DFT results

| compound | system | functional | remark | infrared intensity (per cell, summed over both in-plane directions) [km/mol] |
|---|---|---|---|---|
| Q³ α-cristobalite SiO2(101) surface (4.9 SiOH nm⁻²) | band of the O-H stretch of weakly hydrogen-bonded OH bonded to Si (the higher in wavenumber of 2 such; 2 modes per cell) at the reacting site before the step O-SiMe3* + MoO2Cl2 → O-MoO2Cl* + SiMe3Cl (earlier: SiMe3(NMe2) binds at O-H and loses NMe2 as HNMe2), cell covering 1.6 square nanometres | PBEsol | not checked against measurements; rough, from few k-points | 880 |